Formula; Space group; System; Theory; Remark; Surface energy [J/m2]; experiment
CsScF₄(1 0 0) surface; I4̄m2; 12.2 Å thick; DFT (PBE); doubtful: it includes the strain energy of another functional's geometry; -0.06; -
NaSnSb(101̄0) surface; P6₃mc; 3.7 Å thick; DFT (PBE); doubtful: it includes the strain energy of another functional's geometry; 0.38; -
PdNi(1 0 0) surface; Pmmn; 5.4 Å thick; EAM (force field); -; 1.81; -
face-centered cubic titanium(1 1 0) surface; -; 8.6 Å thick; PW91; doubtful: it includes the strain energy of another functional's geometry; 1.82; Ti (phase not stated): mean surface energy = 1.69 J/m² (at the melting point)
Ti₂CN(1 0 0) surface; Pmmn; 6.0 Å thick; DFT (PBEsol); -; 3.51; -
Li₉Al₄(1 0 0) surface; P1̄; 8.7 Å thick; DFT-LDA; doubtful: it includes the strain energy of another functional's geometry; 1.10; -
ZrSiC₂(112̄0) surface; P3m1; 8.2 Å thick; MACE-MPA-0 (machine-learned potential); doubtful: the cells may differ in a second way, such as a distortion that only some of them made, so their differences needn't come from the stated change; 0.92; -
rutile vanadium dioxide(0 0 1) surface; P4₂/mnm; 5.7 Å thick; DFT (PBE); -; 0.97; -